{"compound": "SrAg2P", "space_group": "I-4m2", "method": "optB88-vdW", "density of states within about 0.2 eV of the Fermi energy [states/eV per atom]": 0.572, "mean Fermi velocity ⟨vF⟩ [10⁵ m/s]": 3.515}
{"compound": "CaCu2P2", "space_group": "P-3m1", "method": "DFT-r2SCAN", "V/N [Å^3/atom]": 17.3}